First-principles data

Q: What does PBEsol give for Ti:ZrO₂ in the antipolar Pbca phase, 6.25 cation% Ti (in-plane cell vectors of the polar phase's (111) plane scaled by -2% biaxial strain, own orientation of lowest energy, one special quasi-random Zr₃₀Ti₂O₆₄ cell) (remark: not checked against measurements)?
A: The energy relative to the polar Pca21 film is -17.6 meV per formula unit.

Task: estimate the r2SCAN result for the tetragonal (P42/nmc) phase of ZrO₂ doped with Al on 6.25% of cation sites, with 1.56% of the O sites vacant for charge compensation (in-plane cell vectors of the polar phase's (001) plane scaled by -2% biaxial strain, own orientation of lowest energy, one special quasi-random Zr₃₀Al₂O₆₃ cell) (remark: the same calculation in r2SCAN+rVV10 missed its lab check).
Answer: energy relative to the polar Pca21 film -4.5 meV per formula unit

Q: What does r²SCAN+rVV10 give for monoclinic (P21/c) HfO2 with Ce on 6.25% of the cation sites (clamped to the polar phase's (111) plane at 0% biaxial strain, in its own lowest orientation, one quasi-random Hf30Ce2O64 cell) (remark: not checked against measurements; the monoclinic phase is strongly distorted)?
A: The energy relative to the polar Pca21 film is 46.0 meV per formula unit.

Task: estimate the r²SCAN+rVV10 result for the monoclinic polymorph of ZrO₂ (space group P21/c) (epitaxially strained to the (001) plane of the polar phase at +3% biaxial strain, in its own lowest-energy orientation) (remark: not checked against measurements).
Answer: energy relative to the polar Pca21 film -97.6 meV per formula unit

Q: What does r²SCAN+rVV10 give for HfO₂ + 3.12 at.% Sr (cation basis), orthorhombic Pbca, antipolar, with 1.56% of O sites empty to balance the dopant charge (in-plane cell vectors of the polar phase's (001) plane scaled by +1% biaxial strain, own orientation of lowest energy, one special quasi-random Hf₃₁SrO₆₃ cell) (remark: not checked against measurements)?
A: The energy relative to the polar Pca21 film is -24.3 meV per formula unit.

Q: What does PBEsol give for the tetragonal (P42/nmc) phase of Hf₀.₅Zr₀.₅O₂ doped with Gd on 6.25% of cation sites, with 1.56% of the O sites vacant for charge compensation (in-plane cell vectors of the polar phase's (001) plane scaled by -2% biaxial strain, own orientation of lowest energy, one special quasi-random Hf₁₅Zr₁₅Gd₂O₆₃ cell) (remark: the same calculation in r2SCAN+rVV10 missed its lab check)?
A: The energy relative to the polar Pca21 film is 6.2 meV per formula unit.

Q: What does PBEsol give for tetragonal P42/nmc Hf₀.₅Zr₀.₅O₂ with Ge substituting 6.25% of the cations (in-plane cell vectors of the polar phase's (001) plane scaled by 0% biaxial strain, own orientation of lowest energy, one special quasi-random Hf₁₅Zr₁₅Ge₂O₆₄ cell) (remark: the same calculation in r2SCAN+rVV10 missed its lab check; the tetragonal cell is distorted, and is tetragonal only on average)?
A: The energy relative to the polar Pca21 film is 7.2 meV per formula unit.

Task: estimate the r2SCAN result for ZrO₂ + 6.25 at.% Gd (cation basis), orthorhombic Pbca, antipolar, with 1.56% of O sites empty to balance the dopant charge (in-plane cell vectors of the polar phase's (001) plane scaled by 0% biaxial strain, own orientation of lowest energy, one special quasi-random Zr₃₀Gd₂O₆₃ cell) (remark: not checked against measurements).
Answer: energy relative to the polar Pca21 film -2.0 meV per formula unit

Q: What does HSE06 on r²SCAN+rVV10 geometries give for ZrO₂ + 6.25 at.% Sc (cation basis), orthorhombic Pbca, antipolar, with 1.56% of O sites empty to balance the dopant charge (in-plane cell vectors of the polar phase's (111) plane scaled by 0% biaxial strain, own orientation of lowest energy, one special quasi-random Zr₃₀Sc₂O₆₃ cell) (remark: not checked against measurements)?
A: The energy relative to the polar Pca21 film is -4.0 meV per formula unit.

Task: estimate the HSE06 on r²SCAN+rVV10 geometries result for antipolar orthorhombic (Pbca) Hf0.5Zr0.5O2 (clamped to the polar phase's (111) plane at +1% biaxial strain, in its own lowest orientation, one quasi-random Hf16Zr16O64 cell) (remark: not checked against measurements).
Answer: energy relative to the polar Pca21 film -5.4 meV per formula unit

Q: What does LDA give for ZrO₂ with the monoclinic P21/c structure, Y acceptors on 6.25% of the cation sublattice, O-site vacancies (1.56%) providing charge compensation (in-plane cell vectors of the polar phase's (001) plane scaled by 0% biaxial strain, own orientation of lowest energy, one special quasi-random Zr₃₀Y₂O₆₃ cell) (remark: not checked against measurements)?
A: The energy relative to the polar Pca21 film is -22.4 meV per formula unit.

Task: estimate the HSE06 on r²SCAN+rVV10 geometries result for polar orthorhombic (Pca21) Hf₀.₅Zr₀.₅O₂ with Ca on 3.12% of the cation sites and compensating vacancies on 1.56% of the O sites (in-plane cell vectors of the polar phase's (001) plane scaled by +3% biaxial strain, own orientation of lowest energy, one special quasi-random Zr₁₆Hf₁₅CaO₆₃ cell) (remark: not checked against measurements).
Answer: energy relative to the polar Pca21 film -24.9 meV per formula unit